DFT results

* bare (111)-oriented rhodium surface, C atom (bonded to 2 C and N, and to Rh of the surface) of intact adsorbed aniline, θ = 1.01 nm⁻²: PBEsol ΔSCF on r²SCAN+rVV10 geometries (remark: not checked against measurements) core-level C 1s binding-energy shift (relative to C bonded to N and 2 C in gaseous aniline, after adding the adsorbate-free surface's work function) -0.31 eV
* Si0.5Ge0.5(100)-(2×1):H with one H per dimer atom, C atom (in C6H18N3Sn; bonded to 3 H and N; one of 6 alike) of reacted Sn(NMe2)4 (split into C6H18N3Sn (on Ge) and C2H6N (on Si)), θ = 0.82 nm⁻²: HSE06 ΔSCF on r²SCAN+rVV10 geometries (remark: not checked against measurements; one random arrangement of the alloy; other products may be lower) C 1s core-level shift (CLS) referenced to C with 3 H and one N as bonded neighbors in the isolated Sn(NMe2)4 molecule -1.16 eV
* bare (0001)-oriented ruthenium surface, C atom (in C2H6Pt; bonded to 3 H and Pt; one of 2 alike) of reacted Pt(MeCp)Me3 (split into C2H6Pt (on Ru), C6H7 (on Ru) and CH3 (on Ru)), θ = 0.99 nm⁻²: PBEsol ΔSCF on r²SCAN+rVV10 geometries (remark: not checked against measurements; other products may be lower) C 1s BE shift (adsorbate-free surface WF added, ref. C bonded to 3 H and Pt in MeCpPtMe3 gas) -0.79 eV
* amorphous SiO2 with a surface OH density of 4.1 nm⁻², C atom (in a molecule with no bond to the surface; bonded to 3 H and C) of intact adsorbed acetic acid, θ = 0.69 nm⁻²: PBEsol ΔSCF on r²SCAN+rVV10 geometries (remark: not checked against measurements; one small patch, and a learned potential made the glass; the surface is metastable, as it has a lower form) ΔBE(C 1s) vs. C bonded to 3 H and C in AcOH(g) -0.48 eV
* bare RuAl (110) substrate, C atom (bonded to H and 2 C, and to Ru of the surface) of intact adsorbed hexafluoroacetylacetone (enol), θ = 1.00 nm⁻²: r²SCAN ΔSCF on r²SCAN+rVV10 geometries (remark: not checked against measurements) core-level C 1s binding-energy shift (relative to C bonded to H and 2 C in gaseous Hhfac, after adding the adsorbate-free surface's work function) -2.82 eV, initial-state part of the C 1s shift (relative to C bonded to H and 2 C in gaseous Hhfac, after adding the adsorbate-free surface's work function) 0.11 eV, final-state (screening) part of the C 1s shift (relative to C bonded to H and 2 C in gaseous Hhfac, after adding the adsorbate-free surface's work function) -2.93 eV
* β-Si3N4 (0001) facet functionalized with NH2 at 6.0/nm² and NH at 6.0/nm², C atom (in C9H17HfN2; bonded to 3 H and N; one of 4 alike) of the adsorbed product of the step N-H* + HfCp(NMe2)3 → N-Hf(C5H5)(NMe2)2* + HNMe2, θ = 0.67 nm⁻²: PBEsol ΔSCF on r²SCAN+rVV10 geometries (remark: not checked against measurements; the product may have lower forms) C 1s core-level shift (CLS) from the C site with 3 H and one N as bonded neighbors in gas-phase Hf(C5H5)(NMe2)3 -0.98 eV
* hydroxylated monoclinic HfO2(-111), with 2.3 terminal OH and 2.3 bridging OH per nm², C atom (in C6H16HfN2; bonded to 3 H and C; C-C 1.52 Å) of the adsorbed product of the step O-H* + O-Hf(NEtMe)3* → (O)2Hf(NEtMe)2* + HNEtMe (earlier: Hf(NEtMe)4 binds at O-H and loses NEtMe as HNEtMe), coverage 0.76 per nm²: r²SCAN ΔSCF on r²SCAN+rVV10 geometries (remark: not checked against measurements; the product may have lower forms) C 1s CLS (ref.: C bonded to 3 H and 1 C in gaseous Hf(NMeEt)4) -0.14 eV, initial-state part of the C 1s shift (relative to C bonded to 3 H and C in gaseous Hf(NEtMe)4) 0.81 eV, final-state (screening) part of the C 1s shift (relative to C bonded to 3 H and C in gaseous Hf(NEtMe)4) -0.95 eV
* bare (111)-oriented copper surface, C atom (bonded to 3 H and Al; one of 2 alike) of intact adsorbed AlMe3, θ = 1.14 nm⁻²: PBEsol ΔSCF on r²SCAN+rVV10 geometries (remark: not checked against measurements) C 1s core-electron binding energy shift (ΔCEBE) relative to C attached to 3 H and Al in an isolated Al(CH3)3 molecule, once the adsorbate-free surface's work function is added -1.69 eV
* bare GaN (10-10) substrate, C atom (bonded to 2 H, O and C) of intact adsorbed EtOH, θ = 1.01 nm⁻²: PBEsol ΔSCF on r²SCAN+rVV10 geometries (remark: not checked against measurements; at best metastable, as a reacted form is lower) core-level C 1s binding-energy shift (relative to C bonded to 2 H, O and C in gaseous EtOH) -0.80 eV
* clean α-Al2O3(0001) slab, C atom (bonded to 3 H and Si; one of 3 alike) of intact adsorbed SiHMe3, θ = 0.73 nm⁻²: HSE06 ΔSCF on r²SCAN+rVV10 geometries (remark: not checked against measurements; at best metastable, as a reacted form is lower) core-level C 1s binding-energy shift (relative to C bonded to 3 H and Si in gaseous SiHMe3) -0.31 eV
* bare non-crystalline InGaZnO4, C atom (in C2H6Al; bonded to 3 H and Al, and to Zn of the surface) of reacted AlMe3 (split into C2H6Al (on O and Zn) and CH3 (on In)), θ = 0.86 nm⁻²: HSE06 ΔSCF on r²SCAN+rVV10 geometries (remark: not checked against measurements; one small patch, and a learned potential made the glass; other products may be lower) C 1s XPS chemical shift vs. gas-phase Al(CH3)3 (its C bonded to 3 H and Al) 0.66 eV
* bare (111)-oriented aluminum surface, C atom (bonded to 3 H and Si; one of 3 alike) of intact adsorbed SiMe3(NMe2), θ = 0.91 nm⁻²: r²SCAN ΔSCF on r²SCAN+rVV10 geometries (remark: not checked against measurements; the hole is probably overscreened in this small cell) C 1s binding energy plus the adsorbate-free surface's work function, minus the 1s binding energy of C bonded to 3 H and one Si in gas-phase Me3SiNMe2 -0.54 eV, screening part of the carbon 1s core-level shift measured from C with 3 H and one Si as bonded neighbours in SiMe3(NMe2) vapour (aligned to the vacuum level by adding the adsorbate-free work function) -1.78 eV